HISS run on diamond cubic Si in Fd-3m, nearest-neighbor Sn_Si–V_Si pair, total magnetic moment 2 μB for q = 0 and 1 μB for q = -1 (remark: it has rearranged away from the named sites; the spin is unsure; such values missed their lab check) finished: reorganization energy in charge state 0, from the optimized geometry of charge state -1 = 0.10 eV, Huang–Rhys factor in charge state 0, starting from the geometry of charge state -1 = 12, ħΩ (charge 0, 0/-1 configuration coordinate) = 8 meV, reorganization energy in charge state -1, from the optimized geometry of charge state 0 = 0.17 eV, Huang–Rhys factor in charge state -1, starting from the geometry of charge state 0 = 16, ħΩ (charge -1, 0/-1 configuration coordinate) = 10 meV
r²SCAN run on low quartz (SiO2), point defect Ir_i, total spin moment of 0 μB in the -1 charge state and 1 μB in the -2 charge state, with a metastable structure in the -1 charge state (remark: such values missed their lab check) finished: reorganization energy in charge state -1, from the optimized geometry of charge state -2 = 1.26 eV, Huang–Rhys factor in charge state -1, starting from the geometry of charge state -2 = 49, ħΩ (charge -1, -1/-2 configuration coordinate) = 20 meV, reorganization energy in charge state -2, from the optimized geometry of charge state -1 = 1.47 eV, Huang–Rhys factor in charge state -2, starting from the geometry of charge state -1 = 56, ħΩ (charge -2, -1/-2 configuration coordinate) = 21 meV
HISS run on ZnGaInO4 in P2/m, point defect W_In, ordered-cation cell, In site, coordination number 6 (O), d_avg = 2.19 Å, M = 1 μB (q = +2), M = 2 μB (q = +1) (remark: such values missed their lab check) finished: reorganization energy in charge state +2, from the optimized geometry of charge state +1 = 1.05 eV, Huang–Rhys factor in charge state +2, starting from the geometry of charge state +1 = 22, ħΩ (charge +2, +2/+1 configuration coordinate) = 44 meV, reorganization energy in charge state +1, from the optimized geometry of charge state +2 = 1.10 eV, Huang–Rhys factor in charge state +1, starting from the geometry of charge state +2 = 23, ħΩ (charge +1, +2/+1 configuration coordinate) = 43 meV
r²SCAN run on 4H-SiC, substitutional vanadium on the Si site, Si_k site, net magnetic moment 1 μB when the charge is 0 and 2 μB when it is -1 (remark: such values missed their lab check) finished: reorganization energy in charge state 0, from the optimized geometry of charge state -1 = 0.33 eV, Huang–Rhys factor in charge state 0, starting from the geometry of charge state -1 = 3.8, ħΩ (charge 0, 0/-1 configuration coordinate) = 79 meV, reorganization energy in charge state -1, from the optimized geometry of charge state 0 = 0.33 eV, Huang–Rhys factor in charge state -1, starting from the geometry of charge state 0 = 3.8, ħΩ (charge -1, 0/-1 configuration coordinate) = 78 meV
DD-r2SCAN run on hexagonal GaN, point defect Si_N, total magnetic moment 2 μB for q = +1 and 1 μB for q = 0 (remark: one charge is never the lowest (negative U); the same atoms are lower as another defect; such values missed their lab check) finished: reorganization energy in charge state +1, from the optimized geometry of charge state 0 = 0.52 eV, Huang–Rhys factor in charge state +1, starting from the geometry of charge state 0 = 12, ħΩ (charge +1, +1/0 configuration coordinate) = 36 meV, reorganization energy in charge state 0, from the optimized geometry of charge state +1 = 0.56 eV, Huang–Rhys factor in charge state 0, starting from the geometry of charge state +1 = 12, ħΩ (charge 0, +1/0 configuration coordinate) = 39 meV
DD-r2SCAN run on diamond-cubic Ge in Fd-3m, point defect Ni_Ge, total magnetic moment 1 μB for q = -1 and 2 μB for q = -2 (remark: the spin is unsure; such values missed their lab check) finished: reorganization energy in charge state -1, from the optimized geometry of charge state -2 = 0.05 eV, Huang–Rhys factor in charge state -1, starting from the geometry of charge state -2 = 4.4, ħΩ (charge -1, -1/-2 configuration coordinate) = 11 meV, reorganization energy in charge state -2, from the optimized geometry of charge state -1 = 0.06 eV, Huang–Rhys factor in charge state -2, starting from the geometry of charge state -1 = 5.1, ħΩ (charge -2, -1/-2 configuration coordinate) = 12 meV
DD-r2SCAN run on beta-Ga2O3 in C2/m, point defect Ni_Ga, on Ga bonded to 6 O at 2.00 Å on average, magnetization 1 μB per cell at charge 0 and 2 μB per cell at charge -1 (remark: such values missed their lab check) finished: reorganization energy in charge state 0, from the optimized geometry of charge state -1 = 1.09 eV, Huang–Rhys factor in charge state 0, starting from the geometry of charge state -1 = 21, ħΩ (charge 0, 0/-1 configuration coordinate) = 46 meV, reorganization energy in charge state -1, from the optimized geometry of charge state 0 = 1.26 eV, Huang–Rhys factor in charge state -1, starting from the geometry of charge state 0 = 26, ħΩ (charge -1, 0/-1 configuration coordinate) = 43 meV
HISS run on baddeleyite-type HfO2, point defect Ru_Hf, total magnetic moment 1 μB for q = -1 and 0 μB for q = -2 (remark: such values missed their lab check) finished: reorganization energy in charge state -1, from the optimized geometry of charge state -2 = 1.01 eV, Huang–Rhys factor in charge state -1, starting from the geometry of charge state -2 = 20, ħΩ (charge -1, -1/-2 configuration coordinate) = 44 meV, reorganization energy in charge state -2, from the optimized geometry of charge state -1 = 0.97 eV, Huang–Rhys factor in charge state -2, starting from the geometry of charge state -1 = 20, ħΩ (charge -2, -1/-2 configuration coordinate) = 42 meV
DD-r2SCAN run on alpha-Al2O3 in R-3c, point defect P_O, total magnetic moment 1 μB for q = +4 and 0 μB for q = +3 (remark: it has rearranged away from the named sites; an unsure charge correction; such values missed their lab check) finished: reorganization energy in charge state +4, from the optimized geometry of charge state +3 = 1.80 eV, Huang–Rhys factor in charge state +4, starting from the geometry of charge state +3 = 34, ħΩ (charge +4, +4/+3 configuration coordinate) = 46 meV, reorganization energy in charge state +3, from the optimized geometry of charge state +4 = 1.88 eV, Huang–Rhys factor in charge state +3, starting from the geometry of charge state +4 = 32, ħΩ (charge +3, +4/+3 configuration coordinate) = 53 meV
r²SCAN run on bixbyite In2O3, point defect Al_In, 6-coordinate In site, mean In–O bond length 2.19 Å, spin-only moments 1 μB (charge +1) and 0 μB (charge 0), charge 0 in a higher-lying local minimum (remark: from an extrapolated curve; such values missed their lab check) finished: reorganization energy in charge state +1, from the optimized geometry of charge state 0 = 0.58 eV, Huang–Rhys factor in charge state +1, starting from the geometry of charge state 0 = 16
DD-r2SCAN run on wurtzite AlN in P63mc, vacancy of N, net spin 1 μB at charge +2 and 0 μB at charge +1 (remark: such values missed their lab check) finished: reorganization energy in charge state +2, from the optimized geometry of charge state +1 = 1.13 eV, Huang–Rhys factor in charge state +2, starting from the geometry of charge state +1 = 33, ħΩ (charge +2, +2/+1 configuration coordinate) = 30 meV, reorganization energy in charge state +1, from the optimized geometry of charge state +2 = 1.27 eV, Huang–Rhys factor in charge state +1, starting from the geometry of charge state +2 = 30, ħΩ (charge +1, +2/+1 configuration coordinate) = 38 meV
r²SCAN run on β-Si3N4, nearest-neighbor Mg_Si–V_N pair, on N bonded to 3 Si at 1.74 Å on average, magnetization 1 μB per cell at charge -2 and 0 μB per cell at charge -3 (remark: the pair isn't bound at some charges; such values missed their lab check) finished: reorganization energy in charge state -2, from the optimized geometry of charge state -3 = 0.78 eV, Huang–Rhys factor in charge state -2, starting from the geometry of charge state -3 = 13, ħΩ (charge -2, -2/-3 configuration coordinate) = 50 meV, reorganization energy in charge state -3, from the optimized geometry of charge state -2 = 0.77 eV, Huang–Rhys factor in charge state -3, starting from the geometry of charge state -2 = 12, ħΩ (charge -3, -2/-3 configuration coordinate) = 52 meV
DD-r2SCAN run on hexagonal La2O3 in P-3m1, Zn on La's site, net spin 3 μB at charge +2 and 2 μB at charge +1 (remark: the same atoms are lower as another defect; the spin is unsure; from an extrapolated curve; such values missed their lab check) finished: reorganization energy in charge state +2, from the optimized geometry of charge state +1 = 1.04 eV, Huang–Rhys factor in charge state +2, starting from the geometry of charge state +1 = 38
DD-RSH-CAM run on 2H-MoTe2 in P63/mmc, Sb on Mo's site (remark: unreliable, as a larger cell changes the relaxation energy greatly; this method missed its lab check on levels) finished: Franck–Condon shift for electron capture at charge 0 = 0.07 eV
HISS run on wurtzite ZnO in P63mc, Mn on Zn's site, net spin 4 μB at charge +1 and 5 μB at charge 0 (remark: such values missed their lab check) finished: reorganization energy in charge state +1, from the optimized geometry of charge state 0 = 1.25 eV, Huang–Rhys factor in charge state +1, starting from the geometry of charge state 0 = 20, ħΩ (charge +1, +1/0 configuration coordinate) = 63 meV, reorganization energy in charge state 0, from the optimized geometry of charge state +1 = 1.39 eV, Huang–Rhys factor in charge state 0, starting from the geometry of charge state +1 = 25, ħΩ (charge 0, +1/0 configuration coordinate) = 54 meV
DD-r2SCAN run on HfSiO4 in I41/amd, vacancy of O, net spin 1 μB at charge -1 and 0 μB at charge -2 (remark: one charge is never the lowest (negative U); the spin is unsure; a lower electronic state was found; such values missed their lab check) finished: reorganization energy in charge state -1, from the optimized geometry of charge state -2 = 1.07 eV, Huang–Rhys factor in charge state -1, starting from the geometry of charge state -2 = 37, ħΩ (charge -1, -1/-2 configuration coordinate) = 23 meV, reorganization energy in charge state -2, from the optimized geometry of charge state -1 = 1.09 eV, Huang–Rhys factor in charge state -2, starting from the geometry of charge state -1 = 34, ħΩ (charge -2, -1/-2 configuration coordinate) = 25 meV
HSE06 run on wurtzite CdSe in P63mc, interstitial Ni (remark: a lower state may be missing; a charge may not be stable; unreliable, as a larger cell changes the relaxation energy greatly; this method missed its lab check on levels) finished: Franck–Condon shift for electron capture at charge +2 = 0.40 eV
HSE06 run on C in Fd-3m, point defect Mo_C, total magnetic moment 0 μB for q = +2 and 1 μB for q = +1 (remark: such values missed their lab check) finished: reorganization energy in charge state +2, from the optimized geometry of charge state +1 = 1.13 eV, Huang–Rhys factor in charge state +2, starting from the geometry of charge state +1 = 27, ħΩ (charge +2, +2/+1 configuration coordinate) = 42 meV, reorganization energy in charge state +1, from the optimized geometry of charge state +2 = 0.61 eV, Huang–Rhys factor in charge state +1, starting from the geometry of charge state +2 = 23, ħΩ (charge +1, +2/+1 configuration coordinate) = 27 meV
r²SCAN run on zincblende SiGe in F-43m, point defect Hg_Si, ordered compound, not a random alloy, M_tot(q = -1) = 1 μB, M_tot(q = -2) = 0 μB (remark: less sure for a partly filled level; such values missed their lab check) finished: reorganization energy in charge state -1, from the optimized geometry of charge state -2 = 0.05 eV, Huang–Rhys factor in charge state -1, starting from the geometry of charge state -2 = 2.8, ħΩ (charge -1, -1/-2 configuration coordinate) = 17 meV, reorganization energy in charge state -2, from the optimized geometry of charge state -1 = 0.05 eV, Huang–Rhys factor in charge state -2, starting from the geometry of charge state -1 = 3.0, ħΩ (charge -2, -1/-2 configuration coordinate) = 18 meV
HISS run on monoclinic ZrO2 in P21/c, S on O's site, on the O site with 3 Zr neighbours at a mean 2.09 Å, net spin 0 μB at charge +2 and 1 μB at charge +1 (remark: it has rearranged away from the named sites; a lower electronic state was found; one charge is never the lowest (negative U); such values missed their lab check) finished: reorganization energy in charge state +2, from the optimized geometry of charge state +1 = 2.76 eV, Huang–Rhys factor in charge state +2, starting from the geometry of charge state +1 = 44, ħΩ (charge +2, +2/+1 configuration coordinate) = 61 meV, reorganization energy in charge state +1, from the optimized geometry of charge state +2 = 2.16 eV, Huang–Rhys factor in charge state +1, starting from the geometry of charge state +2 = 65, ħΩ (charge +1, +2/+1 configuration coordinate) = 30 meV